Computed values

initially bare bixbyite In2O3(111), after replacing 1.7 O per nm² by 2 F each (1.78 nm² cell) was studied in r²SCAN+rVV10 (remark: from a provisional projection), where its mean ICOHP of the intact back bonds to O before the modification (surface In bonded to 1 F of the added atoms) equals -3.48 eV and its mean ICOHP of the intact back bonds to O after the modification (surface In bonded to 1 F of the added atoms) equals -3.52 eV.
the reaction CCHCHCHCHC* → CCHCHCHCC* + H* on Si-terminated TiSi(210) (axes b < c < a) was studied in rev-vdW-DF2 (remark: this method missed its lab check), where its activation barrier from the adsorbed reactant equals 1.33 eV.
Within DFT (r2SCAN), the Shockley partial of 30° character in BP [F-43m, #216] (Burgers vector 1/6⟨112⟩, line along ⟨110⟩, glide plane (111), core structure: shuffle set, without the glide set's core column, dipole array with cores 15 Å apart) (remark: not checked against measurements) is found to have a shortest B-P bond (at the B core) of 1.90 Å and a longest B-P bond (at the B core) of 2.04 Å.
Au2InGa2 [P63/mmc] ((10-10) top surface, current in that plane and perpendicular to [-12-10], single crystal with fully diffuse surfaces) was studied in r²SCAN + a Boltzmann size-effect model (remark: not checked against measurements; its bulk resistivity comes from a calculation that missed its lab check), where its thin-film resistivity at 295 K (5 nm thick) equals 44.9 μΩ cm, its thin-film resistivity at 295 K (10 nm thick) equals 33.6 μΩ cm and its thin-film resistivity at 295 K (20 nm thick) equals 27.1 μΩ cm.
Within rev-vdW-DF2, a single H atom adsorbed on the pristine β-Si3N4(0001) surface (remark: not checked against measurements; the surface is metastable, as it has a lower form) is found to have an adsorption energy from the free atom (negative if bound) of -3.332 eV.
Within HSE06 on r²SCAN geometries, an O atom (neighbours Ga at 1.84 Å (which has 3 O), Ga at 2.04 Å (4 O), Zn at 2.11 Å (5 O), In at 2.34 Å (5 O); 2.87 Å from the defect) at an O vacancy (charge +1; the missing O was bonded to 2 Ga and 1 Zn; nearest metals Ga at 1.8 Å, Ga at 1.8 Å, Zn at 2.1 Å, Ga at 2.9 Å and Zn at 3.5 Å) in amorphous In-Ga-Zn oxide (In:Ga:Zn = 1:3:2) (remark: not checked against measurements; a learned potential made the glass; this form is never the stable one in HSE06) is found to have an isotropic ¹⁷O hyperfine coupling of -32.4 MHz, a principal ¹⁷O hyperfine value (smallest in size) of -20.6 MHz, a principal ¹⁷O hyperfine value (middle in size) of -20.8 MHz and a principal ¹⁷O hyperfine value (largest in size) of -55.9 MHz.
Within rev-vdW-DF2//r²SCAN+rVV10, HfCp2Cl2 adsorbed on Si(100)-(2×1), with one H on each dimer atom (coverage 0.85 per nm², intact) (remark: not checked against measurements) is found to have an adsorption energy (negative if bound) of -0.54 eV.
A C atom (in CO; bonded to O, and to Ni of the surface) of reacted Cr(CO)6 (split into C5CrO5 (on Ni and Si) and CO (on Ni)) on bare Pnma-NiSi(010) (shortest cell edge along b) (coverage 0.89 per nm²) was studied in RPBE ΔSCF on r²SCAN+rVV10 geometries (remark: not checked against measurements; the thin slab distorts; the surface is metastable, as it has a lower form; other products may be lower), where its core-level C 1s binding-energy shift (relative to C bonded to O and Cr in gaseous Cr(CO)6, after adding the adsorbate-free surface's work function) equals -2.73 eV.